Computed values

With DFT (r2SCAN), we obtain for Sr2ZrHfO6 (P4/mmm) (P = 8 GPa) a length of lattice vector a of 4.070 Å, a lattice constant c of 8.142 Å, a volumetric mass density of 6.660 g cm⁻³, an average distance from each atom to its closest neighbor of 2.198 Å, a min. Zr–1NN distance of 2.035 Å and a longest center-to-vertex distance in the Zr coordination polyhedron of 2.050 Å.